Computed values

Q: What does DFT-r2SCAN give for rhodium copper germanide (Rh4Cu3Ge) (I4/mmm)?
A: The dNN(Rh–Cu) is 2.54 Å and the dNN(Rh–Ge) is 2.54 Å.

Task: estimate the DFT-r2SCAN result for manganese nickel phosphide (Mn2NiP) (I-4).
Answer: dNN(Ni–P) 2.27 Å and dNN(Mn–P) 2.38 Å

Task: estimate the DFT-r2SCAN result for AuSc4C2Sb (P-6m2).
Answer: dNN(Sc–C) 2.29 Å, dNN(Sc–Au) 2.90 Å and dNN(Sc–Sb) 3.09 Å

Q: What does r²SCAN+rVV10 give for RuRb2Cl5F (I4mm)?
A: The dNN(Ru–F) is 1.90 Å, the dNN(Ru–Cl) is 2.28 Å and the dNN(Rb–Cl) is 3.40 Å.

Task: estimate the DFT-r2SCAN result for Y6SiAs2Se3 (C2/m).
Answer: dNN(Y–Si) 2.81 Å, dNN(Y–As) 2.85 Å and dNN(Y–Se) 2.95 Å

Task: estimate the DFT-r2SCAN result for the Mn-Cu-Al compound Mn2CuAl3 (P4/mmm).
Answer: dNN(Cu–Al) 2.58 Å and dNN(Mn–Al) 2.64 Å

Task: estimate the r²SCAN+rVV10 result for Sr2OBrCl (C2/m).
Answer: dNN(Sr–O) 2.24 Å, dNN(Sr–Cl) 2.87 Å and dNN(Sr–Br) 3.30 Å

Q: What does DFT-r2SCAN give for Fe2PdAu (P4/mmm)?
A: The shortest Fe–Fe bond length is 2.71 Å and the dNN(Pd–Au) is 2.71 Å.

Task: estimate the DFT-r2SCAN result for the Ba-Y-Al compound Ba3YAl8 (R3m).
Answer: shortest Al–Al bond length 2.87 Å, dNN(Y–Al) 3.36 Å and dNN(Ba–Al) 3.38 Å

Q: What does DFT-r2SCAN give for the Yb-Ag-Sn compound YbAgSn (P-6m2)?
A: The dNN(Ag–Sn) is 2.76 Å, the dNN(Yb–Ag) is 3.14 Å and the dNN(Yb–Sn) is 3.19 Å.

Q: What does DFT-r2SCAN give for RbSr2SbO5 (Immm)?
A: The dNN(Sb–O) is 1.99 Å, the dNN(Sr–O) is 2.44 Å and the dNN(Rb–O) is 3.08 Å.

Q: What does r²SCAN+U give for Cu3(PO4)2·H2O (C2/c)?
A: The dNN(H–O) is 1.00 Å, the dNN(P–O) is 1.50 Å and the dNN(Cu–O) is 1.90 Å.

Q: What does DFT-r2SCAN give for hafnium molybdenum arsenide (HfMoAs4) (Cm)?
A: The shortest As–As bond length is 2.45 Å, the dNN(Mo–As) is 2.61 Å and the dNN(Hf–As) is 2.76 Å.

Q: What does DFT-r2SCAN give for La3Ag8Al3 (C2/m)?
A: The dNN(Ag–Al) is 2.63 Å and the dNN(La–Ag) is 3.17 Å.

Task: estimate the r²SCAN+rVV10 result for CsK3Ag2P2 (Pm).
Answer: dNN(Ag–P) 2.44 Å, dNN(K–P) 3.31 Å, shortest K–K bond length 3.42 Å and dNN(Cs–K) 3.45 Å

Task: estimate the DFT-r2SCAN result for CaZn2Al2 (P4/nmm).
Answer: dNN(Zn–Al) 2.50 Å and dNN(Ca–Zn) 3.20 Å

Q: What does DFT-r2SCAN give for SrRuF5 (C2/c)?
A: The dNN(Ru–F) is 1.95 Å and the dNN(Sr–F) is 2.37 Å.

Q: What does DFT-r2SCAN give for the Pd-Pt-Au compound Pd2Pt2Au3 (C2/m)?
A: The shortest Pt–Pt bond length is 2.73 Å, the dNN(Pd–Au) is 2.76 Å and the shortest Au–Au bond length is 2.82 Å.

Q: What does DFT-r2SCAN give for the Y-Cu-Sn compound YCuSn2 (P4/nmm)?
A: The dNN(Cu–Sn) is 2.64 Å, the shortest Sn–Sn bond length is 3.08 Å and the dNN(Y–Cu) is 3.12 Å.

Task: estimate the DFT-r2SCAN result for titanium niobium zinc carbide (Ti2Nb4Zn3C3) (C2/c).
Answer: dNN(Ti–C) 2.12 Å, dNN(Nb–C) 2.16 Å and dNN(Ti–Zn) 2.80 Å

Q: What does r²SCAN+U give for Hg3MoSe2F6 (P-1)?
A: The dNN(Mo–F) is 1.94 Å and the dNN(Hg–Se) is 2.50 Å.

Task: estimate the r²SCAN+rVV10 result for C10H20N2O8 (Pc).
Answer: dNN(H–O) 0.97 Å, dNN(H–N) 1.04 Å, dNN(C–H) 1.09 Å and dNN(C–O) 1.22 Å

Task: estimate the DFT-r2SCAN result for strontium rhodium osmium oxide (SrRhOsO6) (P312).
Answer: dNN(Os–O) 1.90 Å, dNN(Rh–O) 1.99 Å and dNN(Sr–O) 2.54 Å

Q: What does DFT-r2SCAN give for the Ca-Zn-Al compound Ca3Zn8Al3 (Immm)?
A: The shortest Zn–Zn bond length is 2.55 Å, the dNN(Zn–Al) is 2.60 Å and the dNN(Ca–Zn) is 3.04 Å.